DFT results

B2GP-PLYP-D3(BJ)//ωB97X-D3(BJ) run on dissociative ionization of gaseous GeF(OH)2 to GeF(OH)⁺ + OH + 2e⁻ by electron impact (remark: not checked against measurements) finished: reaction threshold energy from thermochemistry at 0 K = 12.54 eV
ωB97M-V//ωB97X-D3(BJ) run on gas-phase negative ion formation via e⁻ + SbOBr → SbO⁻ + Br (remark: not checked against measurements) finished: reaction threshold energy from thermochemistry at 0 K = 1.23 eV
DFT-r2SCAN run on amorphous In2O3, O atom (bonded to 4 In at 2.11 to 2.22 Å), defect-free, quenched sample 1 (remark: such values missed their lab check; a learned potential made the glass) finished: ¹⁷O quadrupole coupling C_Q (eQV_zz/h) = 1.99 MHz, electric-field-gradient (EFG) asymmetry η = 0.45
transition-state theory on rev-vdW-DF2//r2SCAN+rVV10 run on amorphous Al2O3 with 7.2×10¹⁴ OH/cm², reaction [C6H6N]* + MoOCl4 → Cl* + [C6H6N]MoOCl3 at a full inhibitor layer of aniline (bound by aniline + OH* → C6H6N* + H2O; 4.5 per nm²), at a gas pressure of 10 Pa, in a 1.11 nm² simulation cell (remark: not checked against measurements; a higher saddle may lie on the way; from a constrained structure, not a true saddle; one patch of a glass that a learned potential made; the adsorbed precursor is ionized, so this holds only at about one per cell; the constraint may raise the top; the slab has a lower form; with estimated vibrations) finished: log10 of the surface reaction rate constant relative to the adsorbed state, k in s⁻¹, T = 400 °C = -15.3
rev-vdW-DF2 run on CH3CH(CH)CH3* dissociation to CH3CH(C)CH3* + H* on the (110) face of the γ phase of TiAl, Al-terminated (remark: not checked against measurements) finished: reaction energy with each species adsorbed separately = -0.43 eV
DLPNO-CCSD(T)/CBS//B3LYP-D4 plus ωB97M-V/SMD solvation run on Ge–Cl bond cleavage in Ge(OH)3-Cl by HF in aqueous solution, extra explicit waters: 3, etchant: 1 M, mechanism: associative (remark: this method missed its lab check; in ωB97M-V/SMD it lies below a neighboring minimum, so is no barrier from that side) finished: free energy of the third transition state (Ge-Cl bond breaking with hydrogen transfer) with respect to the isolated reactants at 25 °C = 32.7 kJ/mol
DD-PBE0 on HSE06 geometries run on baddeleyite-type HfO2, complex of an oxygen interstitial and hydrogen at an interstitial site, charge 0, spin 1/2, about C1 symmetry, nucleus: Hf with 7 O at 2.03 to 2.26 Å, 2.19 Å from the atom with the most spin (remark: this charge is never the stable one) finished: spin density integrated over the atom's Voronoi cell = -0.010 electrons
r2SCAN with HSE06 band edges run on beta-Si3N4, chromium substitutional on silicon, chemical potentials referenced to the elemental phases (remark: not checked against measurements) finished: defect formation energy with EF halfway between the VBM and CBM = 2.85 eV, thermodynamically stable charge state at EF = E_VBM + Eg/2 = 0.00 e
detailed balance with unit sticking on optB88-vdW//rev-vdW-DF2 run on SiH3OC(CH3)(CHC(CH3)(O)) adsorbed on Co/Si-terminated CoSi2(110) (remark: the same calculation in rev-vdW-DF2 missed its lab check on binding energies; a lower, chelated state may have been missed; some starts fell apart, so it may be short-lived) finished: log10(k_des/s⁻¹) at 200 °C = -0.9, log10(k_des/s⁻¹) at 300 °C = 2.6, log10(k_des/s⁻¹) at 400 °C = 5.0
DFT-r2SCAN run on an interstitial O2 molecule in amorphous InGaZnO4, at a site beside a void where it rests at charge 0 as a triplet O2 molecule, with O bonded to In at 2.62 Å, and O bonded to no metal (remark: a learned potential made the glass; not checked against measurements, and a related check on crystals missed; one site in one model; includes a lasting rearrangement of the glass) finished: (0/2-) transition level below the conduction band = 0.56 eV, (-/2-) double acceptor level below the conduction band = 0.66 eV
rev-vdW-DF2 run on Al(CH2CHCH2)I2 on the Al/Ir-terminated (110) surface of IrAl finished: shortest Al–Ir bond length between adsorbate and surface = 2.38 Å, nearest-neighbor distance from adsorbate Al to surface Al = 3.12 Å, shortest C–Ir bond length between adsorbate and surface = 2.25 Å, shortest I–Ir bond length between adsorbate and surface = 2.78 Å, Al-C bond length of the adsorbed species = 1.99 Å, d_max(C-C) within the adsorbate = 1.50 Å
ωB97M-V//r2SCAN+rVV10 run on otherwise H-covered Si(001)-2×1 with rebonded SB steps, reaction GeCl2(g) → GeCl2* (addition to dangling bonds; the Ge atom bridges the two sites) at two neighbouring rebonded atoms at a step's foot (bare Si and bare Si), 4.73 nm² cell (remark: not checked against measurements; other bonds change too) finished: reaction energy with the separated reactants as the zero of energy, to the product = -2.23 eV
HSE06-D3(BJ)//r2SCAN+rVV10 run on amorphous TiO2 with 4.1 OH per nm², reaction [C5H7O2]* + Ru(tmm)(CO)3 → [C5H7O2]Ru(tmm)(CO)2* + CO (Ru(tmm)(CO)3 = tricarbonyl(trimethylenemethane)ruthenium) at a full inhibitor layer of acetylacetone (enol) (bound by Hacac + OH* → C5H7O2* + H2O; 2.0 per nm²), 1.46 nm² cell (remark: not checked against measurements; one patch of a glass that a learned potential made) finished: apparent barrier (transition state vs. separated reactants) = 0.92 eV, ΔE‡ (from the adsorbed state) = 1.86 eV, final-state energy with products adsorbed, relative to reactants at infinite separation = 0.80 eV, energy of the separated products relative to the separated reactants = 0.99 eV
DFT-HSE06 run on alpha-quartz SiO2, cadmium substitutional on silicon, lowest-energy configuration for each charge state (remark: a doubtful state; depends on the cell's size; it may have changed its form; not checked against measurements) finished: change in defect formation energy at +2% biaxial strain in the (001) plane for charge state 0 = 238 meV
DFT-HSE06 run on Si4O5N2 on Si(001), Si dangling bond (backed by three Si, a centre of the Pb family) near the interface, 0.9 Å into the Si from interface 1, total charge +1, reaction: Si-H → bare Si + H in a nearby bond (remark: one path at one site in one model; the products have a lower arrangement; this method missed its lab check) finished: energy of the final state relative to the neutral passivated site alone and a hole at the valence edge of Si = 1.67 eV
harmonic transition-state theory on optB88-vdW//rev-vdW-DF2 run on SiF2N(CH3)2* → N(CH3)2* + SiF2* on Si-terminated RhSi(011) (MnP-type, b < a < c) (remark: the same calculation in rev-vdW-DF2 missed its lab check on barriers) finished: log10 kf(200 °C) in s⁻¹ = 8.2, log10 kf(300 °C) in s⁻¹ = 9.1, log10 kf(400 °C) in s⁻¹ = 9.7, base-10 logarithm of the per-site reverse rate constant in s⁻¹ at 300 °C and unit coverages = 10.6
rev-vdW-DF2 run on the reaction MoCp2* + O* → Mo(Cp)* + cyclo[CH(O)CHCHCHCH]* on Mo(111) (remark: this method puts whole depositions too far uphill) finished: reaction energy with each species adsorbed separately = 0.78 eV
HSE06 + a hydrogenic model with r2SCAN's band mass run on cubic ZnTe, nitrogen substitutional on tellurium (remark: spin-orbit coupling matters here, and is left out; not checked against measurements) finished: (0/-) acceptor level above the valence band = 0.07 eV, (0/-) acceptor level below the conduction band = 2.25 eV
ωB97M(2)//PBE0-D3(BJ) run on gas-phase reaction CH3CH(CH3)NCH2 → CH3CHCH2 + CH2NH (remark: not checked against measurements) finished: reaction enthalpy at 298 K = 95.7 kJ/mol
DFT-r2SCAN run on F-43m InAs containing 6.6×10²⁰ cm⁻³ of Si_In defects (3.7% of In sites), periodic dopant array, charge state q = 0, cell fixed to the undoped r2SCAN+rVV10 lattice, no SOC (remark: the same calculation in HSE06 missed its lab check) finished: computed Eg(doped) − Eg(undoped), taken between host-like band edges = -0.109 eV
DD-PBE0 on HSE06 geometries run on zincite (ZnO), oxygen-site vacancy, charge +1, spin 1/2, about C3v symmetry, nucleus: Zn with 3 O at 1.92 Å, 3.41 Å from the atom with the most spin (remark: this charge is never the stable one) finished: zinc-67 nuclear quadrupole coupling constant (NQCC) = 49.9 MHz, spin density integrated over the atom's Voronoi cell = 0.133 electrons
PBE0-D3(BJ)//ωB97X-D3(BJ) run on dissociative electron ionisation of an isolated CFCl2I molecule into CFCl2⁺, atomic iodine and 2 outgoing electrons finished: reaction threshold energy from thermochemistry at 0 K = 10.00 eV
ωB97M-V/C-PCM//B3LYP-D4 run on reaction [B(OH)3–F]⁻(aq) + H2O (B–F bond scission), 3 further explicit waters, in pure water, dissociative path (remark: this method missed its lab check) finished: complexation free energy at 25 °C (reactant complex minus separated reactants) = -4.4 kJ/mol, Gibbs energy of the first transition state relative to the separated reactants (B-F breaks, 25 °C) = 30.3 kJ/mol, ΔG of INT relative to isolated reactants at 25 °C (bond broken, vacated site empty) = -4.8 kJ/mol, ΔG‡(TS2) with respect to the separated reactants for B–O bond formation at 25 °C = 32.2 kJ/mol, ΔGPC relative to isolated reactants (T = 25 °C) = 30.2 kJ/mol
rev-vdW-DF2 run on Ru(C2H5)(CO) adsorbed on Ru(0001) (remark: this method missed its lab check; some starts fell apart, so it may be short-lived) finished: formation energy ΔEf with respect to solid ruthenium and gaseous CH4, H2O and H2 = 2.80 eV
optB88-vdW//rev-vdW-DF2 run on SiH3N(CH3)2_ads → SiH2N(CH3)2_ads + H_ads step on the Ru/Si-terminated surface of CsCl-type RuSi(110) (remark: not checked against measurements) finished: reaction energy with each species adsorbed separately = -0.10 eV
ωB97M-V//ωB97X-D3(BJ) run on gas-phase dissociative electron attachment e⁻ + SiMe2(OSiH3) → SiMe2⁻ + SiH3O (remark: not checked against measurements) finished: reaction threshold energy from thermochemistry at 0 K = 4.07 eV
harmonic transition-state theory on optB88-vdW//rev-vdW-DF2 run on the reaction Ni(dmap)* + H* → Ni* + Hdmap* on Ni(111), Hdmap: 1-dimethylamino-2-propanol, dmap: 1-dimethylamino-2-propoxide (remark: the same calculation in rev-vdW-DF2 missed its lab check on barriers) finished: base-10 logarithm of the per-site forward rate constant in s⁻¹ at 200 °C and unit coverages = -4.7, base-10 logarithm of the per-site forward rate constant in s⁻¹ at 300 °C and unit coverages = -1.6, base-10 logarithm of the per-site forward rate constant in s⁻¹ at 400 °C and unit coverages = 0.5, base-10 logarithm of the per-site reverse rate constant in s⁻¹ at 300 °C and unit coverages = 8.3
PBE0-D3(BJ) run on gaseous AuMe3(NH3) finished: μ = 4.49 D, highest occupied molecular orbital eigenvalue, ε_HOMO = -6.08 eV, computed H-L gap = 5.23 eV, zero-point vibrational energy = 387.6 kJ/mol, absolute entropy at 298 K (standard state) = 418 J/(mol K), harmonic wavenumber of the most intense infrared absorption = 1193 cm-1
rev-vdW-DF2//r2SCAN+rVV10 run on hydroxylated monoclinic ZrO2(-111), with 4.5 bridging OH per nm², reaction O-H* + Hf(NMe2)4 → O-Hf(NMe2)3* + HNMe2 (Hf(NMe2)4 = tetrakis(dimethylamido)hafnium) at a full inhibitor layer of acetylacetone (enol) (bound by Hacac + OH* → C5H7O2* + H2O; 3.0 per nm²), 1.33 nm² cell (remark: not checked against measurements) finished: final-state energy with products adsorbed, relative to reactants at infinite separation = 2.39 eV
ωB97M-V without VV10//ωB97X-D3(BJ) run on gaseous SbEtCl2, name: dichloro(ethyl)antimony (remark: not checked against measurements) finished: α_iso (static, electronic) = 14.1 Å³
LAK on r2SCAN geometries run on amorphous Ga-Zn oxide (Ga:Zn = 2:1), O atom (bonded to 3 Ga and 1 Zn; 2.40 Å from the defect) at an O vacancy holding one H (charge -1; as H on metal; the missing O was bonded to 2 Ga and 2 Zn; nearest metals Ga at 1.1 Å, Ga at 1.7 Å, Zn at 2.5 Å, Ga at 3.2 Å and Zn at 3.4 Å) (remark: such values missed their lab check; a learned potential made the glass; metals trap two of the electrons, and in HSE06 such forms are almost never as stable as charge +1; includes a lasting rearrangement of the glass) finished: ¹⁷O quadrupole coupling C_Q (eQV_zz/h) = 2.40 MHz
DFT-r2SCAN run on wurtzite GaN with In on 33.3% of the cation sites, (0001) film at -1% biaxial strain, one quasi-random Ga32In16N48 cell (remark: not checked against measurements) finished: c-axis longitudinal acoustic velocity with piezoelectric stiffening = 7.29 km/s